Computed values

SnPbSi6C4Ge4 (Pm) was studied in r2SCAN+rVV10 (remark: doubtful: it includes the strain energy of another functional's geometry), where its energy of mixing from SnSi3C2Ge2 and PbSi3C2Ge2 in the Pm structure equals 41.61 meV/atom.